DFT results

| Formula | Space group | System | Theory | Remark | Result |
|---|---|---|---|---|---|
| C₅₂H₄₆O₄ | P1̄ | at a pressure of 4 GPa | rVV10 | - | longest distance from H to its first shell of neighbours 1.104 Å; change in volume -14.57 % |
| ordered Sr₁.₅Ca₁.₅Ge₅ | C2 | - | PET-OMat-S (machine-learned potential) | - | formation energy -0.50 eV per atom |
| wurtzite aluminum nitride | P6₃mc | [11̄00], [112̄0] shear strain component = +3% | MS2 | doubtful: the result may have an error that comes from the set-up or the analysis | hole mass (harmonic mean over directions) 0.688 m_e |
| Ta₂Nb₂Ru₅ | Immm | - | DFT (r2SCAN) | - | density 12.50 g/cm³; mean distance to the nearest neighbour 2.646 Å; lattice constant a 3.973 Å; lattice constant b 8.385 Å; lattice constant c 8.400 Å; mean distance from the Ru site to its 12 nearest neighbours 2.761 Å |
| Sr2La2CoW2O12 | R-3m | - | hybrid DFT (HSE06) | - | net magnetic moment 0.05 μB per atom |
| ordered TiS₀.₂Se₁.₈ | P3m1 | in the Hf₅SSe₉ lattice | HLE17 | - | calculated band gap 0.18 eV |
| ordered Ga₀.₅Al₀.₅Bi | P6₃mc | - | DFT-LDA | doubtful | density of states within about 0.2 eV of the Fermi level 0.450 states/eV per atom |
| VGe2 | P6222 | +3.6% biaxial strain in the (11-20) plane | MACE-MPA-0 (machine-learned potential) | - | energy relative to the unstrained cell 35.70 meV/atom; mean in-plane stress, positive in tension 9.704 GPa |